Computed values

Compound & Space group & Case & Theory & Result \\
\hline
Fe4Ge2B & I4/mcm & (110) surface & DFT (r2SCAN) & work function 4.80 eV \\
K2CuV2O6(O2) & P21, No. 4 & - & r²SCAN+U & shear modulus 15 GPa; Young's modulus 40 GPa \\